Calculated properties

HSE06 + Boltzmann transport with a constant mean free path gives TlBi₂ [P6/mmm, No. 191] (structure optimized with r2SCAN) (remark: not checked against measurements; without dispersion, so weakly bound layers or chains may lie too far apart; the lattice has imaginary phonons at 295 K in one or more functionals) a Δρ⊥/ρ0 (orbital, averaged over three axes, Bλ = 100 T·nm) of 1.8 %, a Δρ⊥/ρ0 (orbital, averaged over three axes, Bλ = 1000 T·nm) of 37 %, a three-axis-averaged longitudinal orbital magnetoresistance at Bλ = 100 T·nm of 0.55 % and a three-axis-averaged longitudinal orbital magnetoresistance at Bλ = 1000 T·nm of 8.3 %. LAK + Boltzmann transport with a constant mean free path gives Na₃B₂₀ [Cmmm, No. 65] (DFT-r2SCAN optimised structure, c0 < a0 < b0) (remark: not checked against measurements) a Δρ⊥/ρ0 (orbital, averaged over three axes, Bλ = 100 T·nm) of 1.8 %, a Δρ⊥/ρ0 (orbital, averaged over three axes, Bλ = 1000 T·nm) of 45 %, a three-axis-averaged longitudinal orbital magnetoresistance at Bλ = 100 T·nm of 0.43 % and a three-axis-averaged longitudinal orbital magnetoresistance at Bλ = 1000 T·nm of 8.4 %. r²SCAN + spin-orbit coupling + Boltzmann transport with a constant mean free path gives La₂Pd₂Pb [P4/mbm, No. 127] (structure optimized with r2SCAN) (remark: not checked against measurements) a Δρ⊥/ρ0 (orbital, averaged over three axes, Bλ = 100 T·nm) of 2.6 %, a Δρ⊥/ρ0 (orbital, averaged over three axes, Bλ = 1000 T·nm) of 56 %, a three-axis-averaged longitudinal orbital magnetoresistance at Bλ = 100 T·nm of 0.61 % and a three-axis-averaged longitudinal orbital magnetoresistance at Bλ = 1000 T·nm of 6.6 %. PBEsol + Boltzmann transport with a constant mean free path gives LuAgSn [P63mc] (r2SCAN structure) (remark: not checked against measurements) a Δρ⊥/ρ0 (orbital, averaged over three axes, Bλ = 100 T·nm) of 0.86 %, a Δρ⊥/ρ0 (orbital, averaged over three axes, Bλ = 1000 T·nm) of 58 %, a three-axis-averaged longitudinal orbital magnetoresistance at Bλ = 100 T·nm of 0.12 % and a three-axis-averaged longitudinal orbital magnetoresistance at Bλ = 1000 T·nm of 4.6 %. LAK + Boltzmann transport with a constant mean free path predicts that NiAs-type NbS [P6₃/mmc, No. 194] (structure optimized with r2SCAN) (remark: not checked against measurements; the lattice has imaginary phonons at 295 K in one or more functionals) has a Δρ⊥/ρ0 (orbital, averaged over three axes, Bλ = 100 T·nm) of 1.4 %, a Δρ⊥/ρ0 (orbital, averaged over three axes, Bλ = 1000 T·nm) of 30 %, a three-axis-averaged longitudinal orbital magnetoresistance at Bλ = 100 T·nm of 0.47 % and a three-axis-averaged longitudinal orbital magnetoresistance at Bλ = 1000 T·nm of 13 %. r²SCAN + Boltzmann transport with a constant mean free path gives hcp Re (structure optimized with r2SCAN) (remark: not checked against measurements; the lattice has imaginary phonons at 295 K in one or more functionals) a Δρ⊥/ρ0 (orbital, averaged over three axes, Bλ = 100 T·nm) of 1.1 %, a Δρ⊥/ρ0 (orbital, averaged over three axes, Bλ = 1000 T·nm) of 28 %, a three-axis-averaged longitudinal orbital magnetoresistance at Bλ = 100 T·nm of 0.54 % and a three-axis-averaged longitudinal orbital magnetoresistance at Bλ = 1000 T·nm of 12 %. PBEsol + Boltzmann transport with a constant mean free path gives TaNi₂Te₂ [Pnma, No. 62] (r2SCAN-optimized geometry with lattice parameters b < a < c) (remark: not checked against measurements; without dispersion, so weakly bound layers or chains may lie too far apart) a Δρ⊥/ρ0 (orbital, averaged over three axes, Bλ = 100 T·nm) of 1.5 %, a Δρ⊥/ρ0 (orbital, averaged over three axes, Bλ = 1000 T·nm) of 50 %, a three-axis-averaged longitudinal orbital magnetoresistance at Bλ = 100 T·nm of 0.84 % and a three-axis-averaged longitudinal orbital magnetoresistance at Bλ = 1000 T·nm of 13 %. LAK + Boltzmann transport with a constant mean free path gives L12 LaPb₃ [Pm3̄m, No. 221] (structure optimized with r2SCAN) (remark: not checked against measurements) a Δρ⊥/ρ0 (orbital, averaged over three axes, Bλ = 100 T·nm) of 2.8 %, a Δρ⊥/ρ0 (orbital, averaged over three axes, Bλ = 1000 T·nm) of 54 %, a three-axis-averaged longitudinal orbital magnetoresistance at Bλ = 100 T·nm of 1.8 % and a three-axis-averaged longitudinal orbital magnetoresistance at Bλ = 1000 T·nm of 28 %. LAK + Boltzmann transport with a constant mean free path predicts that LaMg₂Ni [Cmcm, No. 63] (structure optimized with r2SCAN, axes chosen so that b > c > a) (remark: not checked against measurements) has a Δρ⊥/ρ0 (orbital, averaged over three axes, Bλ = 100 T·nm) of 3.5 %, a Δρ⊥/ρ0 (orbital, averaged over three axes, Bλ = 1000 T·nm) of 84 %, a three-axis-averaged longitudinal orbital magnetoresistance at Bλ = 100 T·nm of 1.9 % and a three-axis-averaged longitudinal orbital magnetoresistance at Bλ = 1000 T·nm of 31 %. PBEsol + Boltzmann transport with a constant mean free path predicts that LaGa₂ [P6/mmm, No. 191] (structure optimized with r2SCAN) (remark: not checked against measurements; the lattice has imaginary phonons at 295 K in one or more functionals) has a Δρ⊥/ρ0 (orbital, averaged over three axes, Bλ = 100 T·nm) of 0.63 %, a Δρ⊥/ρ0 (orbital, averaged over three axes, Bλ = 1000 T·nm) of 24 %, a three-axis-averaged longitudinal orbital magnetoresistance at Bλ = 100 T·nm of 0.30 % and a three-axis-averaged longitudinal orbital magnetoresistance at Bλ = 1000 T·nm of 14 %. r²SCAN + spin-orbit coupling + Boltzmann transport with a constant mean free path gives HfCu2P2 [P-3m1] (r2SCAN structure) (remark: not checked against measurements) a Δρ⊥/ρ0 (orbital, averaged over three axes, Bλ = 100 T·nm) of 2.4 %, a Δρ⊥/ρ0 (orbital, averaged over three axes, Bλ = 1000 T·nm) of 91 %, a three-axis-averaged longitudinal orbital magnetoresistance at Bλ = 100 T·nm of 0.89 % and a three-axis-averaged longitudinal orbital magnetoresistance at Bλ = 1000 T·nm of 27 %. HSE06 + Boltzmann transport with a constant mean free path gives Pt₅CdAs [P4/mmm, No. 123] (structure optimized with r2SCAN) (remark: not checked against measurements) a Δρ⊥/ρ0 (orbital, averaged over three axes, Bλ = 100 T·nm) of 1.7 %, a Δρ⊥/ρ0 (orbital, averaged over three axes, Bλ = 1000 T·nm) of 36 %, a three-axis-averaged longitudinal orbital magnetoresistance at Bλ = 100 T·nm of 0.67 % and a three-axis-averaged longitudinal orbital magnetoresistance at Bλ = 1000 T·nm of 13 %.